Calculated properties

With ωB97M-V/C-PCM//B3LYP-D4, we obtain for the aqueous cleavage of the Si-O bond of Si(OSiH3)(OH)F-OSiH3 (a cluster model of SiO2) by HF2⁻ (3 further explicit waters, etchant at 1 mol/L, associative path) (remark: this method missed its lab check; the change with temperature is unreliable) a log10 of the Eyring rate constant per bond (s⁻¹) at 80 °C and 1 M etchant of 4.7.
With PBE0-D3(BJ)/SMD//B3LYP-D4, we obtain for the aqueous cleavage of the Ge-Si bond of GeH(SiH3)2-SiH3 (a cluster model of SiGe) by water (3 further explicit waters, in pure water, direct path with no adduct) (remark: this method missed its lab check; the change with temperature is unreliable; ωB97M-V's barriers for Ge and SiGe are far above those from measured etch rates) a lg(k/s⁻¹) per bond from Eyring theory in pure H2O at 80 °C of -16.9 and a lg(k/s⁻¹) per bond from Eyring theory in pure H2O at 160 °C of -12.8.
With ωB97M-V/C-PCM//B3LYP-D4, we obtain for the aqueous cleavage of the Ge-Si bond of Ge(OSiH3)(SiH3)2-SiH3 (a cluster model of SiGe under its native oxide) by water (adduct-free direct route in pure H₂O, 3 explicit waters in addition to the reactants) (remark: this method missed its lab check; the change with temperature is unreliable; ωB97M-V's barriers for Ge and SiGe are far above those from measured etch rates) a lg(k/s⁻¹) per bond from Eyring theory in pure H2O at 80 °C of -13.9 and a lg(k/s⁻¹) per bond from Eyring theory in pure H2O at 160 °C of -10.4.
With ωB97M-V/C-PCM//B3LYP-D4, we obtain for Si-Ge bond breaking by HF(aq) plus H₃O⁺(aq) in SiGe modeled as a SiH₂(GeH₃)-GeH₃ cluster (microsolvated by 3 additional H2O, c(preassociated etchant) = 1 mol/L, direct path without an adduct) (remark: this method missed its lab check; the change with temperature is unreliable; ωB97M-V's barriers for Ge and SiGe are far above those from measured etch rates) a log10 of the per-bond transition state theory rate in s⁻¹ at 80 °C with 1 M preformed etchant complex of -11.9.
Calculations on the Si-C bond-breaking step in wet etching of low-k SiCOH (modeled by the SiF₃-CH₃ cluster) by HF in water (1 M etchant, 3 more waters treated explicitly, associative channel) with ωB97M-V/C-PCM//B3LYP-D4 (remark: this method missed its lab check; the change with temperature is unreliable) yield a log10 of the Eyring rate constant per bond (s⁻¹) at 80 °C and 1 M etchant of -10.6.
Calculations on aqueous-phase scission of the silicon–tin bond in Si(OH)₃-SnH₃ (a molecular model for SiGeSn) by the HF₂⁻ ion (1 M etchant, 3 more waters treated explicitly, associative channel) with r2SCAN-D4/SMD//B3LYP-D4 (remark: this method missed its lab check; the change with temperature is unreliable) yield a log10 of the Eyring rate constant per bond (s⁻¹) at 80 °C and 1 M etchant of 5.9.
Calculations on the aqueous cleavage of the Zn-O bond of Zn(OH)(H2O)2-OZn(OH)(H2O)2 (a cluster model of an oxide of In, Ga, Zn or Sn, such as IGZO or ITO) by HF2⁻ (3 further explicit waters, etchant at 1 mol/L, a path on which the metal first binds the new group) with PBE0-D3(BJ)/SMD//B3LYP-D4 (remark: this method missed its lab check; the change with temperature is unreliable; the metal has fewer neighbors than in many solids, so may react far more easily than its film; the metal may hold too few waters; ωB97M-V's barriers on metals are below measured ones; forms with a further bridge, which can be much lower, were left out) yield a log10 of the Eyring rate constant per bond (s⁻¹) at 80 °C and 1 M etchant of 6.1.
Calculations on the aqueous cleavage of the Si-H bond of Si-H at a corner of a ten-atom cage cut from silicon and capped with H, as on a (111) face (a cluster model of silicon) by OH⁻ (1 M etchant, 3 more waters treated explicitly, associative channel) with LC-ωPBE-D3(BJ)/SMD//B3LYP-D4 (remark: this method missed its lab check; the change with temperature is unreliable) yield a log10 of the Eyring rate constant per bond (s⁻¹) at 80 °C and 1 M etchant of -4.7.
Calculations on the reaction of OH⁻(aq) with the low-k SiOCH model cluster Si(OH)₃-CH₃ that cleaves the Si–C bond (1 M etchant, 3 more waters treated explicitly, associative channel) with DLPNO-CCSD(T)/CBS//B3LYP-D4 plus ωB97M-V/SMD solvation (remark: this method missed its lab check; the change with temperature is unreliable) yield a log10 of the Eyring rate constant per bond (s⁻¹) at 80 °C and 1 M etchant of -7.2.
Calculations on Si-Si bond cleavage in SiH₂(SiH₃)-SiH₃ (a cluster model of silicon) by HF in aqueous solution (adduct-free direct pathway, 1 M etchant, 3 added explicit waters) with PBE0-D3(BJ)/SMD//B3LYP-D4 (remark: this method missed its lab check; the change with temperature is unreliable) yield a log10 of the Eyring rate constant per bond (s⁻¹) at 80 °C and 1 M etchant of -4.4.
Calculations on the aqueous cleavage of the Si-O bond of Si(OH)3-OSn(OH)3 (a cluster model of a silicate of Sn) by HF with H3O⁺ (3 further explicit waters, etchant at 1 mol/L, its parts already together, associative path) with r2SCAN-D4/SMD//B3LYP-D4 (remark: this method missed its lab check; the change with temperature is unreliable; the metal has fewer neighbors than in many solids, so may react far more easily than its film; the metal may hold too few waters; forms with a further bridge, which can be much lower, were left out) yield a log10 of the per-bond transition state theory rate in s⁻¹ at 80 °C with 1 M preformed etchant complex of 6.2.
With DLPNO-CCSD(T)/CBS//B3LYP-D4 plus ωB97M-V/SMD solvation, we obtain for the aqueous reaction Si(NH₂)₃-NHSiH₃ + HF + H₃O⁺ (Si–N cleavage, silicon nitride cluster model) (associative route in 1 M pre-associated etchant with 3 extra explicit solvent waters) (remark: this method missed its lab check; the change with temperature is unreliable; probably overstates the barrier, as another protonated group would leave first; another path, with a much lower barrier, may be taken instead; ωB97M-V's Si-N barriers are far below those from measured etch rates) a log10 of the per-bond transition state theory rate in s⁻¹ at 80 °C with 1 M preformed etchant complex of 3.9.